Calculated properties

Crystal & Space group & Case & Theory & Remark & Result \\
\hline
Nb3Mo & P4/mmm & neutral Mo vacancy, 32-atom cell, Mo-rich & HSE06 hybrid DFT & doubtful: it includes the strain energy of another functional's geometry & formation energy 3.3 eV \\
Li$_{2}$Nb$_{2}$Se$_{3}$S & P3m1 & - & r2SCAN meta-GGA & - & volume 18 Å³/atom \\